With r2SCAN + T-matrix and Boltzmann transport, we obtain for Er on Ga's site in beta-Ga2O3 (C2/m) (octahedral Ga site, neutral, 1e20 defects/cm³, averaged over directions) (remark: this method missed its lab check) a lattice thermal conductivity at 300 K (with only the defect's mass change) of 16.3 W/(m K) and a lattice thermal conductivity at 300 K (with only the defect's force-constant change) of 16.1 W/(m K).
Calculations on Zn on C's site in C (Fd-3m) (charge +1, 3 unpaired electrons, no free-carrier scattering, 1e20 defects/cm³) with PBEsol (partly with r2SCAN force constants) + T-matrix and Boltzmann transport (remark: the same calculation in r2SCAN missed its lab check on dopants that give free carriers; leaves out scattering by the defect's spin or reorientation; from a small supercell, whose images affect the defect strongly) yield a lattice thermal conductivity at 300 K (with only the defect's mass change) of 636 W/(m K) and a lattice thermal conductivity at 300 K (with only the defect's force-constant change) of 870 W/(m K).
With r2SCAN + T-matrix and Boltzmann transport, we obtain for Sn on In's site in bixbyite In2O3 (Ia-3) (S6-symmetric In site, charge +1, no free-carrier scattering, 1e20 defects/cm³) (remark: this method missed its lab check on dopants that give free carriers) a lattice thermal conductivity at 300 K (with only the defect's mass change) of 13.4 W/(m K).
Calculations on a N-on-O substitution in magnesia (q = +1, 2 unpaired spins, without phonon-carrier scattering) with HSE06 (partly with r2SCAN force constants) + T-matrix and Boltzmann transport (remark: the same calculation in r2SCAN missed its lab check on dopants that give free carriers; the defect's scattering is probably a little low; leaves out scattering by the defect's spin or reorientation) yield a lattice thermal conductivity at 300 K (1e17 defects/cm³) of 54.8 W/(m K), a lattice thermal conductivity at 300 K (1e18 defects/cm³) of 54.7 W/(m K), a lattice thermal conductivity at 300 K (1e19 defects/cm³) of 52.9 W/(m K), a lattice thermal conductivity at 300 K (1e20 defects/cm³) of 41.8 W/(m K) and a lattice thermal conductivity at 300 K (1e21 defects/cm³) of 18.8 W/(m K).
Calculations on a Cl-on-C substitution in 4H-carborundum (4H, hexagonal carbon site, +3 charge state, defect density 1e20 cm⁻³, electron-phonon scattering neglected) with PBEsol (partly with r2SCAN force constants) + T-matrix and Boltzmann transport (remark: the same calculation in r2SCAN missed its lab check on dopants that give free carriers; the defect's scattering is probably a little low; from a small supercell, whose images affect the defect strongly) yield a lattice thermal conductivity at 300 K (perpendicular to c) of 221 W/(m K) and a lattice thermal conductivity at 300 K (along c) of 198 W/(m K).
Calculations on a C-on-Si substitution in β-trisilicon tetranitride (P6₃/m) (charge state -2, off-center C, free-carrier scattering neglected, defect concentration 1×10²⁰ cm⁻³, directionally averaged) with PBEsol (partly with r2SCAN force constants) + T-matrix and Boltzmann transport (remark: the same calculation in r2SCAN missed its lab check on dopants that give free carriers; the defect's scattering is probably a little low; this method makes the pure crystal's conductivity far too high) yield a lattice thermal conductivity at 300 K (with only the defect's force-constant change) of 89.4 W/(m K).
Calculations on a Ti-on-Hf substitution in monoclinic hafnium dioxide (direction-averaged value for charge-neutral defects) with r2SCAN + T-matrix and Boltzmann transport (remark: this method missed its lab check; the host's anharmonic force constants fit less well than usual) yield a lattice thermal conductivity at 300 K (1e17 defects/cm³) of 13.0 W/(m K), a lattice thermal conductivity at 300 K (1e18 defects/cm³) of 13.0 W/(m K), a lattice thermal conductivity at 300 K (1e19 defects/cm³) of 12.9 W/(m K), a lattice thermal conductivity at 300 K (1e20 defects/cm³) of 12.2 W/(m K) and a lattice thermal conductivity at 300 K (1e21 defects/cm³) of 8.55 W/(m K).
Calculations on an As-on-In substitution in IGZO (R3m) (ordered structure, charge state +2, phonon-carrier scattering neglected, defect concentration 1×10²⁰ cm⁻³, directionally averaged) with HSE06 (partly with r2SCAN force constants) + T-matrix and Boltzmann transport (remark: the same calculation in r2SCAN missed its lab check on dopants that give free carriers; the real, disordered material conducts heat much less well) yield a lattice thermal conductivity at 300 K (with only the defect's mass change) of 24.8 W/(m K).
With HSE06 (partly with r2SCAN force constants) + T-matrix and Boltzmann transport, we obtain for O at an interstitial site in gallium(III) nitride (-2 charge state, 1 × 10²⁰ defects per cm³, excluding scattering by free carriers, isotropic average) (remark: the same calculation in r2SCAN missed its lab check on dopants that give free carriers; the defect's scattering is probably a little low) a lattice thermal conductivity at 300 K (with only the defect's force-constant change, as if it had no mass) of 105 W/(m K).
With PBEsol (partly with r2SCAN force constants) + T-matrix and Boltzmann transport, we obtain for a Re-on-Ge substitution in zinc-blende Ge₀.₅Si₀.₅ (F-43m) (ordered host, 1×10²⁰ defects per cm³ in charge state -1, excluding free-carrier scattering) (remark: the same calculation in r2SCAN missed its lab check on dopants that give free carriers; the real, disordered material conducts heat much less well) a lattice thermal conductivity at 300 K (with only the defect's mass change) of 46.2 W/(m K) and a lattice thermal conductivity at 300 K (with only the defect's force-constant change) of 71.6 W/(m K).
Calculations on Pd on a lattice site in germanium (neutral, defect concentration 1 × 10²⁰ cm⁻³) with r2SCAN + T-matrix and Boltzmann transport (remark: this method missed its lab check; the change in the bonds probably reaches beyond the atoms calculated; rough, as its electronic state depends on the k-points; rough, as an atom is too loosely held to be harmonic; rough, as its distortion may be an artifact of one k-point) yield a lattice thermal conductivity at 300 K (with only the defect's mass change) of 56.0 W/(m K) and a lattice thermal conductivity at 300 K (with only the defect's force-constant change) of 19.1 W/(m K).
With PBEsol (partly with r2SCAN force constants) + T-matrix and Boltzmann transport, we obtain for B on Ga's site in zinc-blende GaAs (F-43m) (neutral, 1e20 defects/cm³) (remark: the same calculation in r2SCAN missed its lab check) a lattice thermal conductivity at 300 K (with only the defect's mass change) of 30.9 W/(m K) and a lattice thermal conductivity at 300 K (with only the defect's force-constant change) of 29.0 W/(m K).
With PBEsol (partly with r2SCAN force constants) + T-matrix and Boltzmann transport, we obtain for an Er-on-Al substitution in aluminium nitride (neutral defects, 1 × 10²⁰ cm⁻³, directionally averaged) (remark: the same calculation in r2SCAN missed its lab check) a lattice thermal conductivity at 300 K (free paths limited by boundaries to 20 nm) of 28.1 W/(m K), a lattice thermal conductivity at 300 K (free paths limited by boundaries to 100 nm) of 56.2 W/(m K) and a lattice thermal conductivity at 300 K (free paths limited by boundaries to 1000 nm) of 80.1 W/(m K).
With PBEsol (partly with r2SCAN force constants) + T-matrix and Boltzmann transport, we obtain for a vacancy on As's site in zinc-blende InAs (F-43m) (charge +3, no free-carrier scattering) (remark: the same calculation in r2SCAN missed its lab check on dopants that give free carriers; the defect's scattering is probably a little low; the host's gap nearly or wholly closes in this functional; a lower structure may have been missed; this charge state may not be the stable one) a lattice thermal conductivity at 300 K (1e17 defects/cm³) of 20.7 W/(m K), a lattice thermal conductivity at 300 K (1e18 defects/cm³) of 19.7 W/(m K), a lattice thermal conductivity at 300 K (1e19 defects/cm³) of 14.8 W/(m K), a lattice thermal conductivity at 300 K (1e20 defects/cm³) of 7.29 W/(m K) and a lattice thermal conductivity at 300 K (1e21 defects/cm³) of 2.83 W/(m K).
With HSE06 (partly with r2SCAN force constants) + T-matrix and Boltzmann transport, we obtain for H on Sb's site in AlSb (F-43m) (charge -2, H relaxed off the site, like an interstitial beside a vacancy, no free-carrier scattering, 1e20 defects/cm³) (remark: the same calculation in r2SCAN missed its lab check on dopants that give free carriers; the defect's scattering is probably a little low; from a small supercell, whose images affect the defect strongly; rough, as an atom is too loosely held to be harmonic) a lattice thermal conductivity at 300 K (with only the defect's force-constant change) of 7.88 W/(m K).
Calculations on a Ga-on-Al substitution in alpha-aluminium oxide (R-3c) (charge state -2, off-center Ga, free-carrier scattering neglected, defect concentration 1×10²⁰ cm⁻³, directionally averaged) with HSE06 (partly with r2SCAN force constants) + T-matrix and Boltzmann transport (remark: the same calculation in r2SCAN missed its lab check on dopants that give free carriers; the defect's scattering is probably a little low; may not be converged in the phonon mesh) yield a lattice thermal conductivity at 300 K (with only the defect's force-constant change) of 28.3 W/(m K).
With PBEsol (partly with r2SCAN force constants) + T-matrix and Boltzmann transport, we obtain for a F-on-O substitution in baddeleyite (zirconium oxide) (threefold-coordinated O site, +1 charge state, free-carrier scattering neglected, defect concentration 1×10²⁰ cm⁻³, directionally averaged) (remark: the same calculation in r2SCAN missed its lab check on dopants that give free carriers; the host's anharmonic force constants fit less well than usual) a lattice thermal conductivity at 300 K (with only the defect's mass change) of 10.7 W/(m K).
With r2SCAN + T-matrix and Boltzmann transport, we obtain for an In-on-Al substitution in aluminium arsenide (neutral, defect concentration 1 × 10²⁰ cm⁻³) (remark: this method missed its lab check) a lattice thermal conductivity at 300 K (free paths limited by boundaries to 20 nm) of 7.52 W/(m K), a lattice thermal conductivity at 300 K (free paths limited by boundaries to 100 nm) of 16.0 W/(m K) and a lattice thermal conductivity at 300 K (free paths limited by boundaries to 1000 nm) of 27.5 W/(m K).
Calculations on a Sb-on-Be substitution in α-beryllia (+1 charge state, 1 × 10²⁰ defects per cm³, excluding scattering by free carriers, isotropic average) with r2SCAN + T-matrix and Boltzmann transport (remark: this method missed its lab check on dopants that give free carriers; the defect's scattering is probably a little low) yield a lattice thermal conductivity at 300 K (free paths limited by boundaries to 20 nm) of 38.2 W/(m K), a lattice thermal conductivity at 300 K (free paths limited by boundaries to 100 nm) of 71.6 W/(m K) and a lattice thermal conductivity at 300 K (free paths limited by boundaries to 1000 nm) of 95.4 W/(m K).
With PBEsol (partly with r2SCAN force constants) + T-matrix and Boltzmann transport, we obtain for Zn on a lattice site in elemental silicon (charge state 0, 2 unpaired spins) (remark: the same calculation in r2SCAN missed its lab check; leaves out scattering by the defect's spin or reorientation; rough, as it's largely extrapolated to long waves; rough, as its electronic state depends on the k-points) a lattice thermal conductivity at 300 K (1e21 defects/cm³) of 23.6 W/(m K).
With r2SCAN + T-matrix and Boltzmann transport, we obtain for a Si-on-Ge substitution in argutite (germanium oxide) (direction-averaged value for charge-neutral defects) (remark: this method missed its lab check) a lattice thermal conductivity at 300 K (1e17 defects/cm³) of 53.5 W/(m K), a lattice thermal conductivity at 300 K (1e18 defects/cm³) of 53.5 W/(m K), a lattice thermal conductivity at 300 K (1e19 defects/cm³) of 53.1 W/(m K), a lattice thermal conductivity at 300 K (1e20 defects/cm³) of 49.6 W/(m K) and a lattice thermal conductivity at 300 K (1e21 defects/cm³) of 35.2 W/(m K).
Calculations on a C-on-O substitution in tetragonal rutile stannic oxide (q = +4, C relaxed into a vacancy–C_i-like complex, phonon–electron scattering omitted, n_def = 1 × 10^20 cm^-3) with r2SCAN + T-matrix and Boltzmann transport (remark: this method missed its lab check on dopants that give free carriers; the defect's scattering is probably a little low) yield a lattice thermal conductivity at 300 K (perpendicular to c) of 16.1 W/(m K) and a lattice thermal conductivity at 300 K (along c) of 23.6 W/(m K).
Calculations on F at an interstitial site in c-boron nitride (net charge +1 per defect, number density 1 x 10^20/cm^3, scattering by free charge carriers excluded) with PBEsol (partly with r2SCAN force constants) + T-matrix and Boltzmann transport (remark: the same calculation in r2SCAN missed its lab check on dopants that give free carriers; the defect's scattering is probably a little low; from a small supercell, whose images affect the defect strongly) yield a lattice thermal conductivity at 300 K (with only the defect's force-constant change, as if it had no mass) of 512 W/(m K).